Calculated properties

* MnFeGe (Pmmn), Os substituting for Fe, 1 in 8: BEEF-vdW (remark: doubtful: it includes the strain energy of another functional's geometry) substitution energy E_sub 0.94 eV
* Sc2Pt9Zn intermetallic (P4/mmm), neutral V(Pt) center (site 2 of 4), 24-atom cell: DFT-r2SCAN D(E) averaged from about 0.4 eV below to about 0.4 eV above EF 0.630 states/eV per atom
* Cu2Al intermetallic (I4_1/amd), (001) surface, 16.7 Å film: HISS workfunction 4.54 eV
* L12 NbRu3(311) (Pm-3m), 5.8 Å film: DFT-r2SCAN surface energy γ 2.99 J/m^2
* Hf2ZrNbS8 (hafnium zirconium niobium sulfide) (P3m1): DFT (LDA) D(E) averaged from about 0.4 eV below to about 0.4 eV above EF 0.235 states/eV per atom
* MgLu2Ge2 (P4/mbm): DFT-r2SCAN formation energy from the elements -0.80 eV/atom
* FeAl6 intermetallic (Cmcm), As(Fe) center, 1 in 4: DFT-PBEsol substitution energy E_sub 2.88 eV
* Ca3Ru4Ge4 (calcium ruthenium germanide) (I-43m), neutral Ge(Ca) center, 44-atom cell: DFT-r2SCAN D(E) averaged from about 0.4 eV below to about 0.4 eV above EF 0.499 states/eV per atom